First-principles data

In-site Ti (site 2 of 5) in AlAs4In5P2 [P3m1, trigonal] (x_Ti = 5%) was studied in DFT-r2SCAN, where its net spin magnetisation per cell equals 1 Bohr magnetons and its highest spin moment of any atom equals 0.816 Bohr magnetons.
Within DFT-r2SCAN, the Bi2In3La (001) surface [C2/c, monoclinic] (thickness t = 13.8 Å) is found to have a surface energy σ of 0.30 J m-2.
Within DFT (LDA), the (11-20) surface of CsNaCd2Sb2 [P-3m1] (12.1 Å film) is found to have a computed band gap Eg of 0.37 eV.
Within DFT-HSE06, the CHf4N (100) surface [I41md, tetragonal] (thickness t = 3.8 Å) is found to have a WF of 3.78 eV.
Within DFT-PBEsol, the (110) surface of TaFe [Pm-3m] (8.6 Å film) is found to have a net magnetization of 0.10 μB/atom.
As2LaPd2Sr [P-3m1, trigonal] was studied in DFT-PBEsol, where its frequency of the lowest Γ-point optical mode (negative values denote imaginary frequencies) equals 73.12 cm⁻¹.
Within DFT-HSE06, Ga2PSb [Cm] is found to have a mean atomic volume of 24.3 Å^3/atom.
Within DFT (LDA), CoIrSc2 [Fm-3m, cubic] is found to have a net magnetization of 0.03 μB/atom.